Computed values

| crystal | symmetry | system | theory | result |
|---|---|---|---|---|
| Ti6CoS2 | P-62m | - | DFT (r2SCAN) | density of states N(E) averaged over approximately EF ± 0.2 eV 0.600 states/eV per atom |
| Nb2W2S7Te | P3m1 | - | OFR2 | density of states N(E) averaged over approximately EF ± 0.4 eV 0.441 states/eV per atom |
| FeNi3S4 | P-43m | (001)-plane biaxial strain: +3% | DFT (r2SCAN) | density of states N(E) averaged over approximately EF ± 0.2 eV 0.522 states/eV per atom; spin polarization near EF 54.40 %; largest atomic spin magnetic moment 2.043 μB |
| Eu2MgZnAl6 | C222 | (100)-plane biaxial strain: +1.5% | hybrid DFT (HSE06) | net spin moment 1.41 μ_B/atom |
| face-centered cubic Rn | - | - | HSE06+BSE | Eb^exc of the direct-exciton ground state 1.145 eV; EX (lowest bright state) 4.926 eV; index of refraction at 589 nm (excitons included) 1.717 |
| TiMnFe2Ir2Al2 | I-4 | - | DFT-PBEsol | density of states N(E) averaged over approximately EF ± 0.4 eV 0.586 states/eV per atom; spin polarization near EF 63.33 %; largest atomic spin magnetic moment 2.846 μB; ΔE relative to the P-4m2 ordered structure (100% unlike pairs) 43.74 meV atom⁻¹ |
| Sm2CrMoO8 | I-4m2 | under uniaxial strain of +1.5% in the [001] direction | HISS | net spin moment 1.00 μ_B/atom |
| TiMoGe | Pnma | P = 5 GPa | DFT (LDA) | density of states N(E) averaged over approximately EF ± 0.4 eV 0.554 states/eV per atom |
| Cs4CdZnGe2 | C2/m | (001)-plane biaxial strain: -1.5% | r2SCANh | calculated electronic band gap 1.03 eV |
| W4Se5Te3 | P3m1 | - | r2SCAN+D3(BJ) | average volume per atom 22.3 Å3/atom |
| PdPtSn2S6 | Cm | - | HSE12 | calculated electronic band gap 2.30 eV |
| OsNi12Ga3 | P4/mmm | - | DFT-PBEsol | density of states N(E) averaged over approximately EF ± 0.4 eV 1.069 states/eV per atom |